Calculated properties

Crystal, Space group, Case, Functional, Remark, Smallest aluminum–nitrogen separation at maximum stress between atoms that were neighbours at zero strain [Å], Length of the longest original Al–N bond at the stress maximum [Å], Smallest aluminum–silicon separation at maximum stress between atoms that were neighbours at zero strain [Å], Length of the longest original Al–Si bond at the stress maximum [Å]
AlN, P63mc, "ordered alloy with Si on 1 of 8 N sites, wurtzite structure, neutral Al8N7Si cell of symmetry P3m1, in tension along [0001], other stresses relaxed", r2SCAN, "run without spin, though a magnetic state lies lower at the highest stress", 1.92, 2.32, 2.3, 2.38